Q: What does a mean-field microkinetic model on optB88-vdW//rev-vdW-DF2 (worse than guessing on published processes) give for thermal ALD of CuAl2 on Al/Cu-terminated θ-CuAl2(101) from Cu(P(CH3)3)Cp, then AlH(CH3)2 (doses: 10 Pa for 2 s then 100 Pa for 10 s, with 5 s purges) (remark: this model missed its lab check; the precursor already loosens a ligand as it lands; the model has no sink for the precursor's carbon, so any that stays limits growth; saturation is unsure, as dense layers rebuild the surface; unlimited, CVD-like growth from an endless supply of gas, with solid C favoured; the amount may depend on the film's assumed reach; the co-reactant alone keeps depositing its own metal)?
A: The net Al GPC at 100 °C is 71 atoms/nm² and the net Cu GPC at 100 °C is 37 atoms/nm².